Simulation summary

hydroxylated h-La2O3(0001) with 10.0 OH nm⁻², C atom (bonded to O and 2 C, and to O of the surface) of intact adsorbed acetylacetone (enol), θ = 0.83 nm⁻² by r2SCAN ΔSCF on r2SCAN+rVV10 geometries (remark: not checked against measurements; one of several forms of this termination; the surface is metastable, as it has a lower form; at best metastable, as a reacted form is lower; a bond of the surface opens) => initial-state part of the C 1s shift (relative to C bonded to O and 2 C in gaseous Hacac, 1.25, 1.43 and 1.50 Å from its heavy neighbours) -0.40 eV
hydroxylated monoclinic HfO2(001), with 7.6 bridging OH per nm², C atom (bonded to H and 2 O) of intact adsorbed HCOOH, coverage 0.95 per nm² by r2SCAN ΔSCF on r2SCAN+rVV10 geometries (remark: not checked against measurements; at best metastable, as a reacted form is lower) => initial-state part of the C 1s shift (relative to C bonded to H and 2 O in gaseous HCOOH) 0.88 eV